When Al2Cu (P4/mmm) is calculated with r2SCAN+rVV10 (remark: doubtful), the average band velocity magnitude at E_F is 10.93 10⁵ m/s.

We ran PBE on rhombohedral Cu1 In3 (R-3m) (remark: doubtful) and found that its average band velocity magnitude at E_F is 11.06 10⁵ m/s.

We ran RPBE on LaReZn2 (P4/mmm) and found that its average band velocity magnitude at E_F is 3.168 10⁵ m/s.

When cubic tungsten triselenide (WSe3) (Pm-3m) is calculated with r2SCAN (remark: doubtful), the average band velocity magnitude at E_F is 5.635 10⁵ m/s.